Computed values

According to r2SCAN+rVV10, the reaction P-O + H2O → P-OH + H-O of one molecule with one P-O bond in borophosphosilicate glass (Si₂₈B₆P₄O₇₅, B:P:Si = 3:2:14) (at one 1.58 Å bond picked for a low transition state, with the attacked P bonded to 4 O, and the leaving O to 1 P and 1 Si at an angle of 131° to the bond, with the molecule beside it, before it reacts) (remark: the glass is a bond-switching model; other bonds change too) has a P–O distance (attacked atom to leaving atom) of 1.56 angstrom, a r(P_attacked–O_molecule) of 3.34 angstrom, a distance d(O–H) between the molecule's O and the H being transferred of 0.98 angstrom and an interatomic distance between the departing O and the migrating H of 4.47 angstrom.